Calculated properties

SO2 in P21 was studied in GW (G0W0 from HSE06), where its calculated band gap equals 6.69 eV.

strontium iridium germanide (Sr2IrGe) in #160 was studied in DFT-r2SCAN, where its unit-cell parameter a equals 4.293 Å, its unit-cell edge length c equals 24.91 Å, its mass per unit volume equals 5.515 g/cm3 and its mean nearest-neighbour distance equals 2.850 Å.

Within HSE06+D3, C18H12N4 in #2 ((001) biaxial strain, ε∥ = +3%, ε⊥ = 0) is found to have a mean nearest-neighbour distance of 1.141 Å, a smallest first-neighbour distance of hydrogen of 1.083 Å and a maximum distance from H to its first-shell neighbors of 1.095 Å.

the Fe-Co-Pt compound FeCo3Pt in #11 (under 8 GPa) was studied in DFT-HSE06, where its calculated band gap equals 0.00 eV.

FePt2Ag in P4/mmm was studied in SevenNet-0 (machine-learned potential), where its bulk modulus B0 equals 146 GPa.

titanium boride (Ti5B6) in #65 was studied in MACE-MPA-0 (machine-learned potential), where its formation energy equals -0.94 eV atom⁻¹.

Within PBEsol+DMFT, MnFe3Co3 in Fmm2 (+1.2% uniaxial strain along [010]) is found to have a largest paramagnetic-state d-shell local moment at long times of 2.951 Bohr magnetons and a maximum equal-time d-shell moment of 3.289 Bohr magnetons.

Within rev-vdW-DF2, Sn3S2Se2Te2 in #164 (P3m1-type order, 17% pairs of dissimilar atoms) is found to have a formation energy of -0.27 eV atom⁻¹.

Within MACE-MPA-0 (machine-learned potential), Zn4Cd3S5Se2 in #160 (remark: without LO-TO splitting) is found to have an ω_max(Γ) of 307 cm⁻¹.

2H delafossite silver aluminium oxide (+2.4% shear, axes [11-20] and [1-100]) was studied in DFT-r2SCAN, where its electron band mass equals 0.52 mₑ.

Ga3PAs2 in #71 was studied in DFT-PBEsol, where its volume per atom equals 17.9 Å³ per atom.

Within DFT-PBEsol, ScAl2Ga6 in P6/mmm is found to have a reflectance at 589 nm of 83.36 %, a refractive index at 589 nm of 2.166, a k at 589 nm of 6.485, a refractive index at 193 nm of 0.244 and a k at 193 nm of 2.268.

Within DFT-PBEsol, the Cu-Mo-Fe-Pt compound CuMoFe2Pt4 in #123 ((001)-plane biaxial strain: -0.75%) is found to have a density of states within about 0.2 eV of the Fermi energy of 0.649 states/eV per atom, a spin polarization near the Fermi level of -10.07 % and a maximum local spin moment of 2.908 Bohr magnetons.

Within DFT-HSE06, barium calcium cobalt oxide (BaCaCo2O8) in #5 is found to have a net magnetic moment μ of 0.17 μ_B/atom.

zinc silicide (ZnSi5) in #65 was studied in PBEsol+D3(BJ), where its density of states within about 0.2 eV of the Fermi energy equals 0.402 states/eV per atom.

Within DFT (LDA), lead ruthenium tantalum oxide (Pb2RuTaO6) in #123 (under 10 GPa) (remark: doubtful: the smearing may have much effect on the result) is found to have a density of states within about 0.2 eV of the Fermi energy of 0.441 states/eV per atom and a maximum local spin moment of 0.000 Bohr magnetons.